DFT-r2SCAN predicts that tetragonal Rh6 Sn1 W1 (P4/mmm) has a volume per atom of 14.6 Å^3/atom.